crystal  space group  case  functional  remark  result
YPd2Ge2  #139  -  PET-OMAD-S (machine-learned potential)  -  formation enthalpy -0.86 eV/atom
BaBi2B2O7  #155  -  mTASK  -  harmonic mean of the directional hole effective masses 1.211 m0
Zr2MoTiSi4  #6  -  MACE-MPA-0 (machine-learned potential)  -  mean atomic volume 16.1 Å3/atom
LaAgOS  #67  -  WC  -  formation enthalpy -2.09 eV/atom
LuInOSe2  P4/nmm  -  PBEsol  -  incompressibility 80 GPa
Sc2SbTe  #123  -  PET-OMAD-S (machine-learned potential)  -  elastic constant C44 24.23 GPa; isotropic Poisson ratio (VRH) 0.266; polycrystalline longitudinal sound velocity 4.599 km s⁻¹; v_t (polycrystal) 2.595 km s⁻¹; elastic-constant Debye temperature T_D 296.4 K
K2PdF6  #164  -  r2SCAN  without LO-TO splitting  highest phonon wavenumber at q = 0 (without LO–TO splitting) 591 1/cm
MoPbO2  #12  -  rVV10  -  formation enthalpy -1.27 eV/atom
SiN3Cl  #11  -  r2SCAN  -  formation enthalpy 0.24 eV/atom
Ti2MoAlC2  #156  -  MACE-MPA-0 (machine-learned potential)  -  incompressibility 171 GPa
Hf4N  Pm-3m  -2.25% uniaxial strain along [001], other dimensions held  SCAN+rVV10  -  DOS within ~0.2 eV of E_F 0.798 states/eV per atom; E(ε) − E(0) 7.046 meV per atom; uniaxial tensile stress (negative in compression) -6.456 GPa
Nb3W3AlSn  #146  -  optB86b-vdW  -  DOS within ~0.2 eV of E_F 0.547 states/eV per atom
AgAuCuSbTe4  #16  -  PBEsol+D3(BJ)  -  DOS within ~0.2 eV of E_F 0.518 states/eV per atom
KNa5H4F2  Cmmm  -  vdW-DF-cx  doubtful  effective mass of electrons 0.60 m0
ordered HgS0.4Se0.4Te0.2  #44  -  LDA  -  formation enthalpy -0.20 eV/atom
NaAcSbH  P-6m2  +1% uniaxial strain along [0001]  PBEsol  -  E(ε) − E(0) 0.592 meV per atom; uniaxial tensile stress (negative in compression) 0.826 GPa